Compound; Symmetry; Method; Result
C42H24N4; #2; r²SCAN+rVV10; "conduction-band density-of-states effective mass 3.3 m_0; conduction band effective density of states Nc at room temperature 1.5e+20 per cm³; energy distance from the lowest conduction band to the next 1.20 eV; effective mass of a hole (m*h) 1.9 m_0; valence-band density-of-states effective mass 4.0 m_0; NV (300 K) 2e+20 per cm³"
C10H10FeN12O2; #14; r²SCAN+rVV10; "conduction-band density-of-states effective mass 2.6 m_0; conduction band effective density of states Nc at room temperature 1.1e+20 per cm³; energy distance from the lowest conduction band to the next 0.13 eV; valence-band density-of-states effective mass 22 m_0; NV (300 K) 2.6e+21 per cm³; VB1–VB2 splitting 0.00 eV"
F2 H4 Mn1 N2; #12; r²SCAN+rVV10; "conduction-band density-of-states effective mass 5.8 m_0; conduction band effective density of states Nc at room temperature 3.5e+20 per cm³; splitting between the lowest CB and the next like-spin CB 0.21 eV; effective mass of a hole (m*h) 1.3 m_0; valence-band density-of-states effective mass 6.6 m_0; NV (300 K) 4.3e+20 per cm³"
S6 Sn2 Ta1 Tl3; #12; r²SCAN+rVV10; "conduction-band density-of-states effective mass 3.1 m_0; conduction band effective density of states Nc at room temperature 1.4e+20 per cm³; energy distance from the lowest conduction band to the next 0.08 eV; effective mass of a hole (m*h) 0.21 m_0; valence-band density-of-states effective mass 0.46 m_0; NV (300 K) 7.9e+18 per cm³"
Sr2ScSbO6; C2/m; r²SCAN; "conduction-band density-of-states effective mass 0.61 m_0; conduction band effective density of states Nc at room temperature 1.2e+19 per cm³; energy distance from the lowest conduction band to the next 1.21 eV; effective mass of a hole (m*h) 1.9 m_0; valence-band density-of-states effective mass 5.1 m_0; NV (300 K) 2.9e+20 per cm³"
C2 Fe1 N7 Sr6; #18; r²SCAN; "conduction-band density-of-states effective mass 1.8 m_0; conduction band effective density of states Nc at room temperature 6.3e+19 per cm³; splitting between the lowest CB and the next like-spin CB 0.00 eV; effective mass of a hole (m*h) 2.7 m_0; valence-band density-of-states effective mass 3.9 m_0; NV (300 K) 1.9e+20 per cm³"
Ba2TaMoO6; Fm-3m; r²SCAN+U; "conduction-band density-of-states effective mass 1.5 m_0; conduction band effective density of states Nc at room temperature 4.5e+19 per cm³; splitting between the lowest CB and the next like-spin CB 0.74 eV; effective mass of a hole (m*h) 1.7 m_0; valence-band density-of-states effective mass 3.1 m_0; NV (300 K) 1.4e+20 per cm³"
Ge1 I8 Mn3; #166; r²SCAN+U+rVV10; "conduction-band density-of-states effective mass 1.0 m_0; conduction band effective density of states Nc at room temperature 2.6e+19 per cm³; splitting between the lowest CB and the next like-spin CB 0.04 eV; effective mass of a hole (m*h) 1.8 m_0; valence-band density-of-states effective mass 4.8 m_0; NV (300 K) 2.6e+20 per cm³"